DFT results

Compound & Symmetry & System & Method & Computed bandgap [eV] \\
\hline
Ba$_{2}$CoRuO$_{6}$ & P6$_{3}$/mmc, no. 194 & - & r2SCAN meta-GGA & 0.7 \\
CaV$_{3}$O$_{6}$ & C2/m, no. 12 & - & r2SCAN meta-GGA & 0.4 \\
BaSc$_{2}$Se$_{4}$ & Pnma, no. 62 & - & HSE06 hybrid DFT & 1.8 \\
NaLiCa$_{2}$Lu$_{2}$Si$_{2}$O$_{8}$F$_{4}$ & P2$_{1}$, no. 4 & - & HSE06 hybrid DFT & 6.7 \\
La$_{2}$YO$_{3}$TeI & P4/nmm, no. 129 & - & HSE06 hybrid DFT & 2.9 \\
Cd$_{2}$InGaGe$_{2}$N$_{6}$ & I-42d, no. 122 & - & DD-r²SCANH with spin-orbit coupling & 1.9 \\
ordered Ta$_{1.5}$Nb$_{1.5}$Sn & P4mm, no. 99 & - & r2SCAN meta-GGA & 0.0 \\
Zr$_{8}$Ge$_{2}$C$_{7}$ & R-3m, no. 166 & - & r2SCAN meta-GGA & 0.0 \\
Be$_{3}$GePN$_{5}$ & P-4, no. 81 & - & HSE06 hybrid DFT & 4.9 \\
Mg4ZnO5 & I4/m & - & HSE06 hybrid DFT & 5.3 \\
antifluorite diberyllium carbide & - & start: r²SCAN & GW (G₀W₀@r²SCAN) & 2.2 \\
NaBiCu$_{23}$As$_{7}$S$_{32}$ & P-42m, no. 111 & - & HSEsol & 0.5 \\
CuSi$_{2}$P$_{3}$ & Cmc2$_{1}$, no. 36 & - & r2SCAN meta-GGA & 0.9 \\
MgZnWO$_{5}$ & C2/c, no. 15 & - & HSE06 hybrid DFT & 4.7 \\
La$_{2}$ON & I4$_{1}$/amd, no. 141 & - & r²SCAN+rVV10 & 0.0 \\
WMo$_{6}$Be$_{6}$B$_{8}$ & P6$_{3}$/m, no. 176 & - & r2SCAN meta-GGA & 0.0 \\